- anatase TiO2 in I41/amd, Co on Ti's site, charge -1, spin 2, about Cs symmetry, nucleus: Ti with 6 O at 1.87 to 2.00 Å, 3.78 Å from the atom with the most spin: r2SCAN on HSE06 geometries (remark: not checked against measurements) nuclear quadrupole coupling constant C$_Q$ of ⁴⁷Ti -10.1 MHz